DFT results

Compound & Symmetry & Case & Theory & Remark & Result & measured \\
\hline
orthorhombic tantalum copper telluride (TaCuTe5) & Cmcm & - & r2SCAN+rVV10 & - & calculated energy gap 0.0 eV & - \\
Mo$_8$Cr & I4/mmm, No. 139 & under biaxial strain of +2% in the (001) plane, other dimensions fixed & r²SCAN & doubtful & strain energy per atom 23.67 meV/atom & - \\
Cu$_2$NbVO$_6$ & R3, No. 146 & -3% uniaxial strain parallel to [0001] & GGA-PBEsol & - & calculated minimum direct band gap 0.794 eV & - \\
α-mercury(II) sulfide & - & +1.5% shear, axes [1$\bar{1}$00] and [11$\bar{2}$0] & SCAN0 & - & calculated energy gap 3.4 eV & unstrained HgS (hexagonal, P3121): band gap 2.0 eV (300 K) \\
HfTiCoIn & P4mm, No. 99 & - & PET-OMat-S (machine-learned potential) & - & V/N 17 Å³/atom & - \\
NiCo3Si8 & Cmmm & -0.8% biaxial strain in the (001) plane & r²SCAN & - & V/N 12 Å³/atom & - \\
SrCu$_2$O$_4$ & I4$_1$/a, No. 88 & - & LAK & doubtful: it includes the strain energy of another functional's geometry & E$_{form}$ -1.6 eV/atom & - \\
LaAgGa$_2$Al & I$\bar{4}$m2, No. 119 & - & PET-OMat-S (machine-learned potential) & - & E$_{form}$ -0.5 eV/atom & - \\
Mn$_3$CdO$_4$ & R$\bar{3}$m, No. 166 & - & HISS & - & maximum local spin moment 4.322 μB & - \\
CsScMnBr$_6$ & P312, No. 149 & - & PET-OMat-S (machine-learned potential) & - & E$_{form}$ -1.6 eV/atom & - \\
ordered AlTa$_{0.5}$Nb$_{0.5}$O$_4$ & Pnc2, No. 30 & 12 GPa & r²SCAN & doubtful & conduction-band effective mass 1.03 m_e & - \\
SrSnS$_2$ & Pmc2$_1$, No. 26 & - & GGA-PBEsol & - & Debye temperature (elastic) 240.0 K & - \\
ordered ScSi$_{1.5}$Ge$_{0.5}$ & Pm, No. 6 & - & HISS & - & density of states within about 0.2 eV of the Fermi energy 0.291 states/eV per atom & - \\
RbLuO$_2$ & R$\bar{3}$m, No. 166 & - & PBEsol0 & - & calculated energy gap 5.7 eV & - \\
LiO2Br & P42/ncm & +2.4% biaxial strain in the (001) plane & DFT-LDA & doubtful: it relaxed to a cell whose proportions differ from the given one's by over 8% & strain energy per atom 3.078 meV/atom; mean in-plane stress σ$_∥$ (positive = tensile) 1.623 GPa & - \\
Zr$_2$NiGeSi & C2/m, No. 12 & - & HSE & - & calculated energy gap 0.0 eV & - \\